Calculated properties

Calculations on an N atom (bonded to 2 H and N, and to Hf of the surface; one of 2 alike) of intact adsorbed N2H4 on amorphous HfO2 with 6.7 F atoms/nm² (adsorption density 0.84 nm⁻²) with r²SCAN ΔSCF on r²SCAN+rVV10 geometries (remark: not checked against measurements; one small patch, and a learned potential made the glass; the surface is metastable, as it has a lower form; a bond of the surface opens) yield a N 1s BE shift (reference: N attached to N and 2 H in N2H4 vapor) of 1.50 eV, a N 1s BE shift due to initial-state effects (ref. N bound to 2 H and N in N2H4 vapour) of 3.15 eV and a N 1s BE shift due to final-state effects (ref. N bound to 2 H and N in N2H4 vapour) of -1.65 eV.
With PBEsol ΔSCF on r²SCAN+rVV10 geometries, we obtain for an N atom (bonded to 2 N, and to Zr of the surface) of intact adsorbed benzotriazole on hydroxylated m-ZrO2(-111) slab with 4.5 bridge-bonded OH per nm² of surface (adsorption density 0.75 nm⁻²) (remark: not checked against measurements; at best metastable, as a reacted form is lower; a bond of the surface opens) a core-level N 1s binding-energy shift (relative to N bonded to 2 N in gaseous benzotriazole) of -0.56 eV.
Calculations on an N atom (bonded to 4 Ga at 1.86 to 2.01 Å; 3.2 Å from the defect's centre; 6.1 Å into the GaN from the interface at the N face (000-1) of GaN) at an N vacancy (charge +3; 6.2 Å into the GaN from the interface at the N face (000-1) of GaN) in a stack of epitaxial Al0.25Ga0.75N constrained to the in-plane lattice of its GaN(0001) substrate with HSE06 ΔSCF (remark: atoms' shifts narrowly missed their lab check; one small model of the interface; the alloy is an ordered stand-in) yield a N 1s binding energy shift with respect to the same atom without the defect of 1.30 eV.
With PBEsol ΔSCF on r²SCAN geometries, we obtain for Hf_Al–V_Al in wurtzite aluminum nitride (charge -2, atom: N with 3 Al at 1.78 to 1.80 Å, 2.1 Å from the defect) (remark: such values missed their lab check) a N 1s core-level shift relative to the perfect crystal of -2.55 eV.